Simulation summary

At the r2SCAN level, an interstitial Au atom in ceria (ceric oxide) in Fm-3m (remark: the spin is unsure; a lower state may be missing; this charge state isn't settled) shows an Au site-projected magnetic moment inside the PAW augmentation sphere, defect charge 0 of 0.03 μ_B.